First-principles data

When Sn_Pd in Pd1 Si1 Zr1 in Pnma, #62 (sublattice concentration 1/8) is calculated with HSE06 hybrid DFT, the computed HOMO-LUMO gap is 0.000 eV.
When neutral Al_Sc in Al2 P3 Sc1 in P-6m2, #187 (24-atom supercell) is calculated with DFT (PBEsol), the electronic density of states near the Fermi level (within about 0.4 eV) is 0.272 states/eV per atom.